First-principles data

BaPd2Al (space group R-3m), neutral Pd-on-Al antisite, 52-atom cell / HSE / average DOS within approximately ±0.4 eV of the Fermi level: 0.385 states/eV per atom
Pt$_5$SnSb (space group P4/mmm), neutral Pt vacancy defect (VPt) (10-fold site), 28-atom supercell / HSE / average DOS within approximately ±0.4 eV of the Fermi level: 0.303 states/eV per atom
La$_2$Pt$_3$ZnSn$_4$ (space group P$\bar{4}$m2) / SCAN / average DOS within approximately ±0.4 eV of the Fermi level: 0.375 states/eV per atom
ScHfRuNi (space group F-43m), Mn substituting for Ru, 1 in 8 / HSE / average DOS within approximately ±0.4 eV of the Fermi level: 0.495 states/eV per atom
Ba$_2$Pt$_3$Zn$_6$ (space group P$\bar{6}$2m) / GGA-PBEsol / average DOS within approximately ±0.4 eV of the Fermi level: 0.398 states/eV per atom / Hill shear modulus: 22.53 GPa / Young's modulus E in the Hill approximation: 60.36 GPa / elastic stiffness coefficient c$_{11}$: 108.7 GPa / elastic stiffness coefficient c$_{12}$: 54.48 GPa / elastic stiffness coefficient c$_{13}$: 44.26 GPa
Zr$_5$Ti$_2$N$_7$ (space group I4/mmm), substitutional Nb on the Ti site (NbTi), doped with 25% niobium / GGA-PBEsol / average DOS within approximately ±0.4 eV of the Fermi level: 0.383 states/eV per atom
A15 Mo$_3$Ge, substitutional W on the Mo site (WMo), doped with 16.7% tungsten / GGA-PBEsol / average DOS within approximately ±0.4 eV of the Fermi level: 0.498 states/eV per atom
tau-MnAl (space group P4/mmm), Cr substituting for Al, 1 in 16 / GGA-PBEsol (remark: doubtful) / average DOS within approximately ±0.4 eV of the Fermi level: 0.638 states/eV per atom / electron spin polarization in an energy window around E$_F$: -40.91 % / total spin moment per cell: 33.47 Bohr magnetons / largest atomic spin magnetic moment: 2.243 Bohr magnetons
Cu$_3$AsSe$_4$ (space group P$\bar{4}$3m), substitutional P on the Se site (PSe), 1 of 16 replaced / LDA / average DOS within approximately ±0.4 eV of the Fermi level: 0.490 states/eV per atom
La3Pd4Ge4 (space group C2/m) / SCAN+rVV10 / average DOS within approximately ±0.4 eV of the Fermi level: 0.619 states/eV per atom
ordered In$_{1.5}$Ga$_{1.5}$N$_2$As (space group P3m1), neutral In vacancy defect (VIn) (site 2 of 3), 36-atom supercell / GGA-PBEsol / average DOS within approximately ±0.4 eV of the Fermi level: 0.133 states/eV per atom
Fe7PtNi6 (space group P4/mmm), Mn substituting for Fe (site 1 of 4), 7.14% Mn / r²SCAN / average DOS within approximately ±0.4 eV of the Fermi level: 0.642 states/eV per atom / electron spin polarization in an energy window around E$_F$: -55.40 % / total spin moment per cell: 49.04 Bohr magnetons / largest atomic spin magnetic moment: 3.463 Bohr magnetons